Calculated properties

Task: estimate the RPA+rSE@PBEsol//r2SCAN+rVV10 result for SiMe3(NMe2) adsorbed on bare Si(100), with buckled dimers (p(2×2)) (coverage 0.85 per nm², intact) (remark: not checked against measurements).
Answer: adsorption energy E_ads (negative = exothermic) -1.67 eV

Task: estimate the rev-vdW-DF2//r2SCAN+rVV10 result for CH4 on the hydroxylated (111) surface of cubic bixbyite In2O3, 3.4 bridging OH nm⁻² (coverage 0.56 per nm², intact) (remark: not checked against measurements).
Answer: adsorption energy E_ads (negative = exothermic) -0.21 eV

Task: estimate the r2SCAN+rVV10//rev-vdW-DF2 result for Ru(EtCp)(dmpd) adsorbed on Ru(0001) precovered with 0.6 (EtCp) per nm² (1.59 nm² cell, dmpd: 2,4-dimethylpentadienyl) (remark: the same calculation in rev-vdW-DF2 missed its lab check on clean surfaces).
Answer: E_ads (negative if bound) -1.57 eV and change in adsorption energy relative to the clean surface (positive = weaker binding) 0.36 eV

Task: estimate the rev-vdW-DF2 result for HBr adsorbed on Si-terminated tetragonal WSi2(112) (remark: this method missed its lab check).
Answer: E_ads (negative if bound) -0.30 eV

Q: What does r2SCAN+rVV10 give for SiH3Me adsorbed on α-cristobalite SiO2(101) with 4.9 single silanols per nm² (coverage 0.61 per nm², intact) (remark: this method missed its lab check)?
A: The adsorption energy E_ads (negative = exothermic) is -0.32 eV.

Task: estimate the r2SCAN+rVV10//rev-vdW-DF2 result for CH3CH(CH3)OH on the (110) surface of tungsten (remark: the same calculation in rev-vdW-DF2 missed its lab check).
Answer: E_ads (negative if bound) -1.21 eV and formation energy relative to CH4(g), H2O(g) and H2(g) 1.17 eV

Q: What does rev-vdW-DF2 give for N2H4 adsorbed on Mo(110) precovered with 10.7 F per nm² (1.12 nm² cell) (remark: this method missed its lab check on clean surfaces; the layer has a lower arrangement that the search missed)?
A: The E_ads (negative if bound) is -2.18 eV and the change in adsorption energy relative to the clean surface (positive = weaker binding) is -0.44 eV.

Task: estimate the HSE06-D3//r2SCAN+rVV10 result for RuO4 adsorbate on OH/NH-terminated β-Si3N4(0001) (6.0 OH nm⁻², 6.0 NH nm⁻²) (coverage 0.67 per nm², intact) (remark: not checked against measurements; the surface is metastable, as it has a lower form).
Answer: adsorption energy E_ads (negative = exothermic) -0.50 eV

Q: What does rev-vdW-DF2//r2SCAN+rVV10 give for acetylacetone (enol) adsorbed on Si0.5Ge0.5(100), with OH on each dimer's Si and H on its Ge, on alternate sides of the row (coverage 0.82 per nm², intact) (remark: not checked against measurements; one random arrangement of the alloy; at best metastable, as a reacted form is lower in r2SCAN+rVV10)?
A: The adsorption energy E_ads (negative = exothermic) is -0.84 eV.

Task: estimate the r2SCAN+rVV10 result for SnH4/hydroxylated α-Al2O3(0001), bridging OH density 15.3 nm⁻² (coverage 0.73 per nm², intact) (remark: not checked against measurements).
Answer: adsorption energy E_ads (negative = exothermic) -0.39 eV

Q: What does HSE06-D3//r2SCAN+rVV10 give for SiH2Cl2 adsorbed on hydroxylated β-Ga2O3(010), with 5.8 terminal OH and 5.8 bridging OH per nm² (coverage 0.73 per nm², intact) (remark: not checked against measurements; at best metastable, as a reacted form is lower in r2SCAN+rVV10; a bond of the surface opens)?
A: The adsorption energy E_ads (negative = exothermic) is -1.09 eV.

Q: What does r2SCAN+rVV10 give for trisilylamine adsorbed on bare θ-TaN(0001), ending in Ta (coverage 1.12 per nm², intact) (remark: this method missed its lab check; the surface is metastable, as it has a lower form; at best metastable, as a reacted form is lower in r2SCAN+rVV10)?
A: The adsorption energy E_ads (negative = exothermic) is -7.96 eV.